Simulation summary

## ZnMnTeO₆ (space group P-31c)
r2SCAN+U results
mean combined spin moment of each Mn atom and the polarization it induces: 3 Bohr magnetons

## BaNiTiS₃ (space group Cmcm)
r²SCAN results
mean combined spin moment of each Ni atom and the polarization it induces: 0.13 Bohr magnetons
mean combined spin moment of each Ti atom and the polarization it induces: 0.23 Bohr magnetons

## Ba₃CuRu₂O₉ (space group C2/m)
r²SCAN results
mean combined spin moment of each Cu atom and the polarization it induces: 0.94 Bohr magnetons
mean combined spin moment of each Ru atom and the polarization it induces: 2.75 Bohr magnetons

## Ba₂Y₂CuPtO₈ (space group Pnma)
r2SCAN+U results
mean combined spin moment of each Cu atom and the polarization it induces: 1 Bohr magnetons

## CsKMnBr₄ (space group P2₁/m)
r2SCAN+U+rVV10 results
mean combined spin moment of each Mn atom and the polarization it induces: 5 Bohr magnetons

## Fe₂CrO₅ (space group C2/c)
r²SCAN results
mean combined spin moment of each Fe atom and the polarization it induces: 4.62 Bohr magnetons
mean combined spin moment of each Cr atom and the polarization it induces: 1.96 Bohr magnetons

## Li2FeTiO4 (space group Cc)
r²SCAN results
mean combined spin moment of each Fe atom and the polarization it induces: 3.88 Bohr magnetons

## Tl2MnFeCl6 (space group C2/m)
r2SCAN+U+rVV10 results
mean combined spin moment of each Mn atom and the polarization it induces: 5 Bohr magnetons
mean combined spin moment of each Fe atom and the polarization it induces: 4 Bohr magnetons

## SrCaCr(PO4)2 (space group P-1)
r2SCAN+U results
mean combined spin moment of each Cr atom and the polarization it induces: 4 Bohr magnetons

## Ag2SnF8 (space group C2/m)
r²SCAN results
mean combined spin moment of each Ag atom and the polarization it induces: 1 Bohr magnetons

## AcMnO₄ (space group I4₁/amd)
r2SCAN+U results
mean combined spin moment of each Mn atom and the polarization it induces: 2 Bohr magnetons

## Sr₂VO₄ (space group P2₁/c)
r2SCAN+U results
mean combined spin moment of each V atom and the polarization it induces: 1 Bohr magnetons

## KGd(BH₄)₄ (space group P2₁/c)
r²SCAN results
mean combined spin moment of each Gd atom and the polarization it induces: 7 Bohr magnetons

## IrPd2Pt (space group P4mm)
r²SCAN results
mean combined spin moment of each Ir atom and the polarization it induces: 0.90 Bohr magnetons

## EuCoOSe (space group P63mc)
r2SCAN+U results
mean combined spin moment of each Eu atom and the polarization it induces: 6.88 Bohr magnetons
mean combined spin moment of each Co atom and the polarization it induces: 2.89 Bohr magnetons

## LiFeGe2O6 (space group C2/c)
r2SCAN+U results
mean combined spin moment of each Fe atom and the polarization it induces: 5 Bohr magnetons